When Y3Sc2Mg2 (Cmmm) is calculated with r2SCAN, the principal component of the electric field gradient at the scandium site is 1.24 ×10²¹ V/m², the asymmetry parameter of the electric field gradient at Sc is 0.49, the magnitude of e²qQ/h at the Sc site is 6.60 MHz, the Sc NQR frequency ν_NQR (highest line) is 1.38 MHz, the principal component of the electric field gradient at the magnesium site is 0.93 ×10²¹ V/m² and the asymmetry parameter of the electric field gradient at Mg is 0.72.